Crystal & Symmetry & Case & Theory & DOS near E$_{F}$ (about ±0.2 eV) [states/eV per atom] \\
\hline
Hf$_{3}$NbCN$_{2}$ & I4mm & (100) surface, 9.0-Å-thick slab & r2SCAN+SOC & 0.477 \\
NbV2C & Cmcm & - & HSE06 & 0.304 \\